antiparallel 2L HfSe2 at the AbC AcB → AbC BaC sliding midpoint, notation starts at the bottom, capitals mark anions, charge added by symmetric dual gating, carriers thermalized at 300 K, structure kept fixed by rev-vdW-DF2 (remark: not checked against measurements) → electronic free energy relative to AbC AcB stacking with 3×10¹³ electrons per cm² 12.89 meV per unit cell